crystal, case, functional, Ge charge in Knizia's intrinsic atomic orbital scheme [e], intrinsic atomic orbital charge on the maltolate ligand [e], average OH ligand charge (IAO) [e], total IAO partial charge of the H₂O ligand [e], IAO charge on the most positive H [e]
[Ge(C6H5O3)(OH)3(H2O)](aq), "distorted octahedral, singlet, ligand bound by 1 carbonyl O and 1 phenolic O; ligand, in any protonation state: maltolate", ωB97M-V/SMD//B3LYP-D4 with no outer waters, 1.68, -0.28, -0.51, 0.11, 0.422